According to HSE06 hybrid DFT, TlAg2SbCl6 [R-3] has a calculated energy band gap of 3.20 eV.
At the r²SCAN+rVV10 level, BaSr3Te4 [Pm-3m] shows a NN Ba–Te separation of 3.38 Å and a NN Sr–Te separation of 3.38 Å.
At the r2SCAN meta-GGA level, CaMgAuIn [Cmc2$_{1}$] shows a formation energy of -0.64 eV atom⁻¹.
At the r2SCAN meta-GGA level, Y2CuO4 [Cmce] shows an EFG V$_{zz}$ (Y) of 4.16 ×10²¹ V/m², an electric field gradient asymmetry η at the yttrium nucleus of 0.91, an EFG V$_{zz}$ (Cu) of -2.76 ×10²¹ V/m², an electric field gradient asymmetry η at the copper nucleus of 0.08, an absolute value of the nuclear quadrupole coupling constant of copper of 14.7 MHz and a position of the highest-frequency peak in the copper NQR spectrum of 7.34 MHz.